Computed values

r²SCAN+rVV10 predicts that a Nb2AlC(0001) (P63/mmc)/SiSe2(100) (Ibam) junction has a shortest distance across of 2.49 Å and an interface dipole of -0.220 eV.

r²SCAN+rVV10 predicts that a CoGa(110) (Pm-3m)/La2Si2O7(011) (P21/c) junction has a shortest distance across of 1.96 Å and an interface dipole of 2.17 eV.

r²SCAN+rVV10 predicts that a TiW(100) (Fd-3m) [bcc (100)]/6H SiC(10-10) junction has a shortest distance across of 2.03 Å and an interface dipole of -0.728 eV.

r²SCAN+rVV10 predicts that a Rh(110) (Fm-3m)/SiC(110) (F-43m) junction has a shortest distance across of 2.06 Å and an interface dipole of -0.859 eV.

r²SCAN+rVV10 predicts that a CdSe(100) (F-43m)/GaSb(100) (F-43m) junction, coincidence cell 2 has a shortest distance across of 2.56 Å and an interface dipole of 1.01 eV.

r²SCAN+rVV10 predicts that Cmcm HfGe2(010) on P4/nmm WO3(001) has a shortest distance across of 2.02 Å and an interface dipole of -2.07 eV.

r²SCAN+rVV10 predicts that a CoSi2(111) (Fm-3m)/BN(0001) (P63/mmc) junction has a shortest distance across of 3.46 Å and an interface dipole of 0.487 eV.

r²SCAN+rVV10 gives a PrH2(110) (Fm-3m)/HfS2(0001) (P-3m1) junction a shortest distance across of 2.82 Å and an interface dipole of -3.35 eV.

r²SCAN+rVV10 gives Fm-3m Au(110) on Cmcm InVO4(112) a shortest distance across of 2.21 Å and an interface dipole of -0.929 eV.

r²SCAN+rVV10 gives Im-3m Nb(100) on I41/amd ThSiO4(110), fit 3 a shortest distance across of 2.14 Å and an interface dipole of 0.493 eV.

r²SCAN+rVV10 gives a ZrB2(11-20) (P6/mmm)/BaCu2O2(001) (I41/amd) junction, coincidence cell 2 a shortest distance across of 1.96 Å and an interface dipole of 1.43 eV.

r²SCAN+rVV10 gives Fm-3m Pt(100) on P43212 ZnP2(001) a shortest distance across of 2.20 Å and an interface dipole of 1.59 eV.